DFT results

compound & system & method & remark & quadrupole coupling eQVzz/h of ⁸⁷Sr [MHz] & net spin on the atom (in its Voronoi cell) [electrons] \\
\hline
tetragonal SrTiO$_3$ & missing Ti atom adjacent to a missing O atom, charge -1, spin 1/2, on the O site with 4 Sr and 2 Ti at a mean 2.49 Å, about C1 symmetry, nucleus: Sr with 11 O at 2.49 to 2.92 Å, 2.49 Å from the atom with the most spin & r²SCAN on HSE06 geometries & this charge is never the stable one; some of the distortion may be the host's own & -27.1 & -0.004 \\